DFT results

the reaction Ru(C2H5)(CO)2* → Ru(C2H5)(CO)* + CO* on Ru(10-11) was studied in r²SCAN+rVV10//rev-vdW-DF2 (remark: the same calculation in rev-vdW-DF2 missed its lab check), where its energy barrier for the surface reaction from the adsorbed initial state equals 0.12 eV.
the dissociation of adsorbed BHCl2 into adsorbed BHCl and Cl on Mo(110) was studied in RPBE//rev-vdW-DF2, where its energy barrier for the surface reaction from the adsorbed initial state equals 0.09 eV and its apparent activation barrier, referenced to the gas-phase reactant equals -1.34 eV.